trigonal Ta2N [P-31m], vacancy-mediated Co diffusion, on Ta's site, paired with a vacancy of Ta, rich limits set by the pure elements or spontaneous vacancies, ignoring other compounds by DFT (r2SCAN) (remark: this method missed its lab check; a lower path may be missing; diffusion in real samples may be far faster) => activation energy for diffusion including vacancy formation in the tantalum-rich limit 5.43 eV, activation energy for diffusion including vacancy formation in the nitrogen-rich limit 3.89 eV
Ru(0001) with 1 ML of H in fcc sites, surface Ru atom (bonded to 2 H and 9 Ru; level with the adsorbate-free surface's top heavy atom; one of 3 alike) beside reacted HfCp(NMe2)3 (turned into C11H24HfN3 (with H from the slab, with no bond to the surface)), coverage 0.99 per nm² by RPBE ΔSCF on r²SCAN+rVV10 geometries (remark: its lab check passed, but had no case like this; other products may be lower) => Ru 3d5/2 binding energy (referenced to the Fermi level, calibrated to one measured line) 279.73 eV, Ru 3d5/2 CLS relative to the substrate component -0.27 eV